First-principles data

* Si, Al$_\text{Si}$-Ga$_\text{Si}$ associate, charge -1, spin 1/2, about C3v symmetry, nucleus: Si with 3 Si at 2.34 to 2.35 Å and 1 Al at 2.41 Å, 4.04 Å from the atom with the most spin, mean of 3 alike: r²SCAN on HSE06 geometries net spin on the atom (in its Voronoi cell) 0.025 electrons
* gaseous SnH2Me2, name: dihydridodimethyltin: ωB97M-V//ωB97X-D3(BJ) (remark: the ion is at best metastable) root-mean-square radius of the extra electron's orbital in the relaxed anion 2.5 Å
* the reaction SiClF2* → SiClF* + F* on Ru/Si-terminated CsCl-type RuSi(110): RPBE//rev-vdW-DF2 (remark: not checked against measurements) reaction energy (each species adsorbed separately) 0.65 eV
* interstitial H near the interface of amorphous SiO2 on amorphous InGaZnO4 (model 2), 0.4 Å into the amorphous SiO2 from interface 2, bonded to 1 O at charge +1, bonded to 1 Zn at charge -1: HSE06 (remark: one site in one model; shallow levels aren't counted; its depth differs with its charge) stable charge across the gap of amorphous InGaZnO4 1 e